First-principles data

PuCl3 (P63/m)
functional: HSE12s
maximum local spin moment: 4.975 μ_B

monoclinic PS4V (C2/m), nanosheet, layer count 1
functional: r2SCAN+D3(BJ)
maximum local spin moment: 1.800 μ_B

tetragonal Cl5CoCs3 (I4/mcm)
functional: r2SCAN+rVV10
maximum local spin moment: 2.557 μ_B
experimental value: ordered moment 3.2 μB (tetragonal, for Co, neutron diffraction)

rhombohedral F6InRh (R-3), point defect Ni_Rh, site fraction 1/4
functional: MS2
maximum local spin moment: 1.964 μ_B